## In-Ga-Zn oxide (amorphous, 2:1:1 metal atomic ratio), O atom (neighbours Zn at 1.91 Å (which has 4 O), In at 2.09 Å (5 O), In at 2.16 Å (6 O), Ga at 2.31 Å (4 O); 2.34 Å from the defect) at an O vacancy (charge 0; the missing O was bonded to 1 In, 1 Ga and 2 Zn; nearest metals In at 1.5 Å, Ga at 1.8 Å, Zn at 1.8 Å, Zn at 2.8 Å and Ga at 3.7 Å)
r2SCAN ΔSCF results
remark: not checked against measurements; a learned potential made the glass
O 1s core-level binding energy shift relative to the O average in the defect-free film: 0.02 eV

## a-Ga2O3, O atom (neighbours Ga at 1.84 Å (which has 5 O), Ga at 1.86 Å (4 O), Ga at 1.97 Å (6 O)), defect-free quenched configuration #3
LAK ΔSCF on r2SCAN geometries results
remark: not checked against measurements; a learned potential made the glass
O 1s core-level binding energy shift relative to the O average in the defect-free film: -0.67 eV

## HfZrO4 [Pc], O self-interstitial, polar orthorhombic phase, Hf and Zr in alternate (001) planes, charge -2, atom: O with 3 Zr at 2.09 to 2.85 Å, 1 Hf at 2.10 Å and 6 O at 2.30 to 2.70 Å, part of the defect
r2SCAN ΔSCF results
remark: such values missed their lab check
O 1s core-level binding energy shift relative to the average over O sites in the perfect crystal: -1.15 eV
initial-state O 1s binding-energy shift with respect to the O site average in the pristine crystal: -1.04 eV
final-state relaxation contribution to the O 1s BE shift from the perfect-lattice O site average: -0.11 eV

## amorphous SiO2 between TaN(001) electrodes with 4.0 more O per nm², O atom (bonded to 2 Si at 1.64 to 1.66 Å with an angle of 134°; 5.3 Å into the amorphous SiO2 from the electrode's outer plane) in a stack
PBEsol ΔSCF on r2SCAN geometries results
remark: atoms' shifts narrowly missed their lab check; one small model of the interface; the shift's zero is unsure by a few tenths of an eV
E_B − ⟨E_B⟩ for O 1s (average taken in amorphous SiO2, 3–5.5 Å from the metal): -0.07 eV
initial-state part of the O 1s XPS chemical shift, measured from the mean peak position 3–5.5 Å away from the metal in the amorphous SiO2: 0.07 eV
final-state contribution to the O 1s core-level shift relative to the mean line in amorphous SiO2 3 to 5.5 Å from the metal: -0.14 eV

## amorphous InGaZnO4, O atom (neighbours Ga at 1.89 Å (which has 4 O), Zn at 1.96 Å (5 O), In at 2.14 Å (4 O), Zn at 2.16 Å (5 O); 2.71 Å from the defect) at interstitial H (charge -1; as H on metal; nearest metals Zn at 1.8 Å, In at 2.0 Å, Ga at 2.8 Å, Ga at 3.1 Å and In at 3.2 Å)
LAK ΔSCF on r2SCAN geometries results
remark: not checked against measurements; a learned potential made the glass; usually not the lowest form at this charge; without the cell's charged background, about 0.2 eV higher per unit of positive charge
O 1s core-level binding energy shift relative to the O average in the defect-free film: 0.01 eV

## hydroxylated α-Al2O3(0001), with 15.3 bridging OH per nm², O atom (in C10H14IrO4; bonded to C and Ir; O-C 1.29 Å, O-Ir 2.05 Å) of the adsorbed product of the step O-H* + Ir(acac)3 → O-Ir(acac)2* + Hacac, coverage 0.73 per nm²
r2SCAN ΔSCF on r2SCAN+rVV10 geometries results
remark: not checked against measurements; the product may have lower forms
core-level O 1s binding-energy shift (relative to O bonded to C and Ir in gaseous Ir(acac)3): -1.13 eV
initial-state part of the O 1s shift (relative to O bonded to C and Ir in gaseous Ir(acac)3): -0.47 eV
final-state (screening) part of the O 1s shift (relative to O bonded to C and Ir in gaseous Ir(acac)3): -0.66 eV

## F-covered Si(100)-p(2×1) with all dimers doubly occupied (one F per dimer Si), O atom (in C2H4O2; bonded to C, and to Si of the surface) of reacted acetic acid (inserted into a surface Si-Si bond), 0.85 nm⁻² coverage
PBEsol ΔSCF on r2SCAN+rVV10 geometries results
remark: not checked against measurements; other products may be lower
chemical shift ΔE_b of the oxygen 1s binding energy relative to oxygen bonded to carbon in AcOH vapour: -0.22 eV

## amorphous Al2O3 on amorphous In3GaZn2O8, O atom (bonded to 3 Al at 1.79 to 1.82 Å; 2.4 Å from the defect's centre; 5.0 Å into the amorphous Al2O3 from the interface) at an O vacancy (charge +2; 4.2 Å into the amorphous Al2O3 from the interface) in a stack
PBEsol ΔSCF on HSE06 geometries results
remark: atoms' shifts narrowly missed their lab check; one small model of the interface; includes a wider rearrangement of the stack; includes this model's interface dipole
O 1s core-level shift with respect to the mean binding energy in the interior of a-In3GaZn2O8 without the defect: 1.90 eV
initial-state component of the O 1s binding-energy shift, referenced to the average peak position inside the pristine a-In3GaZn2O8: 0.40 eV
O 1s final-state shift, referenced to the mean peak position in the interior of the pristine amorphous In3GaZn2O8: 1.50 eV

## anatase (TiO2), Bi substitutional on Ti, charge +1, atom: O with 2 Ti at 1.93 to 2.01 Å and 1 Bi at 2.05 Å, 2.0 Å from the defect
PBEsol ΔSCF on r2SCAN geometries results
remark: such values missed their lab check
O 1s core-level binding energy shift from the defect-free crystal: 0.34 eV

## amorphous GaZnO_x (Ga/Zn = 1/1), O atom (of a hydroxyl; neighbours Ga at 1.90 Å (which has 3 O), Ga at 2.02 Å (5 O); H at 0.976 Å; 0.98 Å from the defect) at an O vacancy holding two H (charge +2; as one H on metal and a hydroxyl; the missing O was bonded to 2 Ga and 2 Zn; nearest metals Ga at 1.8 Å, Zn at 2.6 Å, Zn at 2.9 Å, Ga at 3.0 Å and Zn at 3.1 Å)
r2SCAN ΔSCF results
remark: a learned potential made the glass; without the cell's charged background, about 0.2 eV higher per unit of positive charge
O 1s core-level binding energy shift relative to the O average in the defect-free film: 1.47 eV

## pristine Cu(111), O atom (bonded to C and Si, and to Cu of the surface; one of 2 alike) of intact adsorbed Si(nPr)(OMe)3, 0.67 nm⁻² coverage
RPBE ΔSCF on r2SCAN+rVV10 geometries results
remark: not checked against measurements
core-level O 1s binding-energy shift (relative to O bonded to C and Si in gaseous Si(nPr)(OMe)3, after adding the adsorbate-free surface's work function): -0.30 eV

## amorphous GaZnO_x (Ga/Zn = 1/2), O atom (of those within 4 Å) whose 1s level changes most at an O vacancy holding one H (charge -1; with two electrons trapped on metals)
r2SCAN ΔSCF results
remark: not checked against measurements; a learned potential made the glass; without the cell's charged background, about 0.2 eV higher per unit of positive charge; some sites may ionize in a larger cell; some sites include a lasting rearrangement of the glass; most sites are probably less stable than at charge +1
average O 1s binding energy shift of 5 sites with respect to the O average in the defect-free film: -0.21 eV
shift in O 1s core-electron binding energy (ΔCEBE) from the O average of the film without defects, minimum of 5 sites: -0.80 eV
highest O 1s core-level shift among 5 sites, relative to the mean O 1s binding energy of the defect-free film: 0.20 eV